DFT results

When GaO$_{5}$V$_{2}$ (P$\bar{1}$, No. 2) is calculated with r2SCAN+U, the net magnetic moment is 0.00 μB per atom. We ran DFT-r2SCAN on Cu$_{7}$Ge (Fm$\bar{3}$m, No. 225) and found that its net magnetic moment is 0.00 μB per atom.